Simulation summary

Calculations on a recoiling Si atom in SiO2 (α-quartz structure, bonded to 4 O, 180-atom cell at 0 K, kicked about 3° off the line of one of its bonds, towards that neighbour, 3° from pointing at a bonded neighbour, 109° from the c axis, on a line that passes 0.1 Å from the O atom 1.6 Å ahead, one trajectory after a recoil of 29.7 eV) with PBEsol on r2SCAN geometries (remark: not checked against measurements) yield a stored energy of the relaxed damage of 8.52 eV.

With DFT (r2SCAN), we obtain for the H interstitial in B1 TaC (most stable configuration on the diffusion path) (remark: not checked against measurements) a relaxation volume of 3.3 Å^3.

Calculations on a C atom (bonded to O and Co, and to Ni of the surface; one of 2 alike) of intact adsorbed CoCp(CO)2 on clean NiAl(110) surface (areal coverage of 1.08 per square nanometer) with r2SCAN ΔSCF on r2SCAN+rVV10 geometries (remark: its lab check passed, but had no case like this) yield a C 1s BE (vs. E_F, one-point calibration to experiment) of 285.70 eV.

Calculations on an isolated pair of neutral Si and Hf atoms (lowest electronic state found, relative to the separate atoms) with scalar-relativistic r2SCAN (remark: not checked against measurements; lacks spin-orbit coupling, which matters here) yield a two-body interaction energy at 1.5 Å separation of 11.91 eV, a two-body interaction energy at 1.6 Å separation of 6.951 eV, a two-body interaction energy at 1.8 Å separation of 0.985 eV, a two-body interaction energy at 2 Å separation of -1.766 eV and a two-body interaction energy at 2.2 Å separation of -2.738 eV.

With DFT (r2SCAN), we obtain for interstitial B (B_i) diffusion in TiN in Fm-3m, cubic (rate-limiting transition state for 3D diffusion, B adjacent to 2 N) a Bader charge on B of 1.50 e and a Bader atomic volume of boron of 3.1 Å^3.

With PBE0-D3(BJ)//ωB97X-D3(BJ), we obtain for gaseous MoBr5⁻ (triplet, anion of: molybdenum pentabromide) (remark: the singlet is spin-contaminated, so the true gap is probably about twice this) a relative electronic energy of the singlet (triplet = 0) of 0.36 eV.

Calculations on one H2O molecule in Ga2O3 (amorphous) (static structure, most stable location in one simulation box, center-to-nearest-atom distance in undisturbed glass: 2.24 Å, shortest contact: H···O 1.45 Å) with r2SCAN+rVV10 (remark: a learned potential made the glass; bonds of the glass change; for the intact gas, which may also react with the glass; a lower site may be missing) yield a total Bader charge of the molecule of -0.01 e, a maximum intramolecular bond distance of 1.017 angstrom, a maximum host-atom displacement of 0.87 angstrom and a strain energy of the glass network of 1.17 eV.

Calculations on the C11b WSi2(110) / 7 atomic planes of N-terminated rock-salt TiN(111) / C11b WSi2(110) junction (listed from the bottom up, matched at 3:7:3 surface cells, strained by up to 1%, each crystal's close-packed rows turned from the last one's by 19° then 19°) with PBEsol + spin-orbit coupling + Landauer transport (remark: the same calculation in r2SCAN missed its lab check on sharp joins of pure metals; an idealized interface; sensitive to the cell, as the crystal has few channels) yield an area-specific resistance of 11.8 fΩ m², a mean electron reflectivity of 61.2 % and a Landauer G/A of 0.05171 ×10¹⁵ S/m².

Calculations on the gas-phase dissociative electron attachment e⁻ + GeH(OMe)2 → GeH(OMe) + OCH3⁻ with CCSD(T)//ωB97X-D3(BJ) (remark: not checked against measurements) yield a thermodynamic threshold energy at 0 K of 0.64 eV.

Calculations on XeF2 on a chlorinated rutile TiO2(110) slab with 2.6 terminal and 2.6 bridging Cl per square nanometre (intact molecule, surface coverage 0.87 nm^-2) with r2SCAN+rVV10 (remark: at best metastable, as a reacted form is lower in r2SCAN+rVV10) yield an adsorbate charge state from Bader charge analysis (net charge, electron gain negative) of 0.05 e and an E_vac(after adsorption) − E_vac(before adsorption) of -0.47 eV.

Calculations on substitutional Rh on the In site in bixbyite In2O3 in Ia-3, cubic (neutral defect on the S6 indium site) with DFT-PBEsol yield an on-site IFC of Rh (softest axis) of 25.2 eV/Å², an intermediate principal value of the onsite force-constant tensor Φ_ii of the rhodium atom of 31.2 eV/Å² and an on-site force constant of Rh along the stiffest direction of 31.2 eV/Å².

Calculations on an O atom (bonded to 2 In, 1 Ga and 1 Zn at 1.85 to 2.36 Å) in InGaZnO4 (amorphous, quench rate = 270 K/ps) (no defects, quench #7) with LAK on r2SCAN geometries (remark: such values missed their lab check; a learned potential made the glass; the sign means little, as η is near 1) yield a NQCC C_Q for ¹⁷O of 2.41 MHz.

With DFT-PBEsol, we obtain for (Zn, Si)-codoped w-AlN with Zn on 8.33% and Si on 8.33% of cation sites ((0001) film, ε_xx = ε_yy = -3%, single SQS cell (Al40Zn4Si4N48)) (remark: not checked against measurements) a cell length a of 3.016 angstrom and a c lattice parameter of 5.083 angstrom.

Calculations on the reaction MoF5* + H2 → MoHF4* + HF on amorphous Ta2O5 with 4.7 OH per nm², carrying the product of O-H* + MoF6 → O-MoF5* + HF (1.27 nm² cell, gas at 10 Pa) with transition-state theory on r2SCAN+rVV10 (remark: not checked against measurements; a lower path may exist; one patch of a glass that a learned potential made; the precursor's own reaction is doubtful; the slab has a lower form) yield an Arrhenius activation energy of the reaction from the adsorbed state at 250 °C of 1.37 eV, a base-10 logarithm of the Arrhenius A factor for reaction from the adsorbed precursor state in s⁻¹ at 250 °C of 9.8, a log10 of the rate constant from the adsorbed state in s⁻¹ at 250 °C of -3.4, a common logarithm of the rate coefficient for the reverse process (per second) at 250 °C of 10.7 and a log10 of the reaction probability per impingement at T = 250 °C of -16.3.

Calculations on a single Ru adatom on a pseudomorphic two-layer Pt film on Ru(0001) with transition-state theory on RPBE with r2SCAN+rVV10's prefactor (remark: not checked against measurements; the adatom is metastable, as it's lower once it enters or rearranges the surface; the added element's arrangement is assumed; only a scale, as the barrier is under 3 kT) yield a jump rate per path along the easiest diffusion direction at 400 °C of 1.5e+11 s⁻¹.

Calculations on B13C2 in R-3m (r2SCAN structure) with HSE06 + Boltzmann transport with a constant mean free path (remark: not checked against measurements) yield a transverse orbital magnetoresistance Δρ/ρ at Bλ = 100 T nm (averaged over three axes) of 0.67 %, a transverse orbital magnetoresistance Δρ/ρ at Bλ = 1000 T nm (averaged over three axes) of 27 %, an orbital contribution to the longitudinal magnetoresistance at Bλ = 100 T nm, averaged over x, y and z of 0.45 % and an orbital contribution to the longitudinal magnetoresistance at Bλ = 1000 T nm, averaged over x, y and z of 17 %.

With ωB97M-V/C-PCM//B3LYP-D4, we obtain for the aqueous cleavage of the Ge-Si bond of Ge(SiH3)(OH)2-SiH3 (a cluster model of SiGe) by F⁻ (no further explicit waters, etchant at 1 mol/L, associative path) (remark: this method missed its lab check; with so few waters the separated reactants lie too high, so the etchant seems too reactive) a ΔG of the product complex vs. separated reactants (25 °C) of -18.6 kJ/mol.

Calculations on a N interstitial in wurtzite GaN (net spin moment: 1 μB for charge +2, 2 μB for charge +1) with hybrid DFT (HSE06) (remark: such barriers missed their lab check, and real ones can be far lower) yield an E_b,n (classical, CC diagram, q = +2 before capture) of 0.62 eV, a Marcus barrier for conduction-band electron capture by the +2 charge state of 0.91 eV, a classical hole capture barrier at charge +1 from the configuration coordinate diagram of 0.10 eV and a Marcus hole-capture barrier, q = +1 of 0.10 eV.

With PBEsol with a finer k-mesh on r2SCAN+rVV10 geometries, we obtain for a shorted capacitor of tetragonal (P4mm) BaTiO3 (001) between Au(001) electrodes (17 cation planes thick, ending in BaO, fcc Au strained to fit the film, abrupt single-domain model) (remark: the same calculation in HSE06 missed its lab check) an electron barrier height for polarization directed away from the interface of 1.24 eV, an electron SBH at the interface on the head side of the polarization vector of 0.83 eV, a φ_Bp at the interface where P points from the electrode into the film of 0.58 eV and a hole barrier height for polarization directed toward the interface of 0.98 eV.

With DFT (r2SCAN), we obtain for an O vacancy holding one H (charge +1) in gallium zinc oxide (amorphous, 1 Ga per 2 Zn) (remark: not checked against measurements; a learned potential made the glass; without the cell's charged background, about 0.2 eV higher per unit of positive charge; with the core hole its sign may differ; some sites include a lasting rearrangement of the glass) an initial-state O 1s binding energy shift (averaged over O atoms within 4 Å of the defect, relative to the same atoms in the defect-free structure, mean of 5 sites) of -0.03 eV, an initial-state O 1s binding energy shift (averaged over O atoms within 4 Å of the defect, relative to the same atoms in the defect-free structure, minimum of 5 sites) of -0.22 eV and a defect-induced change in the average initial-state 1s binding energy of the same oxygen atoms within 4 Å of the defect (maximum across 5 sites) of 0.14 eV.

Calculations on polar orthorhombic (Pca21) HfO2 with Ca on 3.12% of the cation sites and compensating vacancies on 1.56% of the O sites ((111) film, -2% biaxial strain, one Hf31CaO63 SQS, lowest-barrier unconstrained switching path found, 32 f.u.) with r2SCAN+rVV10 yield a V/N_cation at the transition state of 32.82 Å^3 and a calculated band-gap energy (at the transition state) of 4.22 eV.

With optB88-vdW on rev-vdW-DF2 geometries, we obtain for an ordered monolayer of the phosphonic acid C8H19O3P (R-PO(OH)2 → RPO3H* + ½ H2, R = octyl) on pristine (111) facet of Cu (Γ = 4.55 molecules nm⁻², 1/cell) (remark: this kind of calculation missed its lab check; such changes were mostly too negative; noisy by about 0.05 eV) a ΔΦ of -1.08 eV.

Calculations on the gas-phase reaction Ti(N(CH3)2)2Cl2 → Ti(N(CH3)2)Cl2 + N(CH3)2 with a collision-limit estimate on ωB97M(2)//PBE0-D3(BJ) with Lindemann falloff (remark: not checked against measurements) yield a log10 of the upper limit to the rate constant in s⁻¹ at 300 °C in 100 Pa of N2 of -10.0.

Calculations on the W_Si defect 3.0 Å beneath the Co/Si-terminated (100) surface of CoSi with RPBE on rescaled rev-vdW-DF2 geometries (remark: the same calculation in rev-vdW-DF2 missed its lab check on pure metals; the clean slab may be magnetic) yield a ΔE_sub (W from W(s), Si to Si(s)) of 2.04 eV.